Simulation summary

BaPbZr₂O₆ (Pmm2, orthorhombic), (001) biaxial strain, ε = +3%
functional: rSCAN
remark: doubtful
direction-averaged hole mass m_h (harmonic mean): 1.624 m_e

CoCu (P6̄m2, hexagonal), [112̄0] axis strained by +2%, remaining dimensions unchanged
functional: RPBE
density of states within about 0.2 eV of the Fermi energy: 0.938 states/eV per atom
⟨v_F⟩: 3.356 10⁵ m/s
spin polarization near the Fermi level: -65.23 %
largest local magnetic moment (spin contribution): 1.701 μB
strain energy: 3.225 meV/atom
longitudinal stress in uniaxial tension (+) or compression (−): 4.317 GPa

ErSmTa₂Co₂₂ (Cm, monoclinic)
functional: DFT-PBE
atomic volume: 12.6 Å³ per atom

GeSi₃ (R3m, rhombohedral), (0001) biaxial strain, ε = +3%
functional: r2SCAN+rVV10
strain energy: 24.37 meV/atom
average in-plane stress (σ_xx + σ_yy)/2 (tensile > 0): 6.021 GPa